r²SCAN run on tetragonal ZrRhIn5 (P4/mmm) finished: London penetration depth λL in the clean limit = 48 nm, ξ_clean (r²SCAN, incl. spin-orbit coupling correction, if any) = 1887 nm, λ⟨ω²⟩ (r2SCAN, with any SOC correction) = 74 meV², logarithmic average phonon frequency ω_log in r2SCAN, including any spin-orbit correction = 11.4 meV
an independent-particle absorption spectrum (r2SCAN, shifted to HSE06's gap) run on orthorhombic Hg2CdTe3 (Imm2) finished: theoretical absorption onset offset E_onset − Eg = 0.04 eV, birefringence Δn at 589 nm = 0.110, refractive index at 589 nm = 3.54
Boltzmann equation in the hybrid HSE06 run on rhombohedral CoAl3O6 (R3) finished: coherence fraction κC/κL at 300 K (HSE06, BTE) = 0.75 %, ratio of κL along the most conductive direction to that along the least conductive at 300 K (Boltzmann transport, HSE06) = 1.07, LTC in the most thermally resistive direction at 300 K from the phonon Boltzmann equation at the HSE06 level = 35.65 W m-1 K-1, mean ratio of phonon linewidth to phonon frequency at 300 K from the Boltzmann equation with HSE06 force constants = 0.59 %, κl,avg (HSE06, T = 300 K) = 36.48 W m-1 K-1
r²SCAN run on (10-10) rhombohedral Fe7Co surface (R-3m) finished: work function Φ = 4.11 eV
r2SCAN+rVV10 run on rhombohedral ordered SnTe0.875Se0.125 (R3m) finished: mass density = 6.34 g/cm³, formation energy with respect to competing phases = 10 meV per atom, E_coh per atom = 3.30 eV per atom, N(EF) = 0.00 per eV per atom
r²SCAN run on Ba3ZnTa2O9 (P-3m1) finished: theoretical Eg (direct) = 4.15 eV
r2SCAN+U run on monoclinic La2MnTiO6 (P21/c) finished: compression modulus = 159 GPa
r²SCAN run on hexagonal W5Si3N (P63/mcm) finished: compression modulus = 283 GPa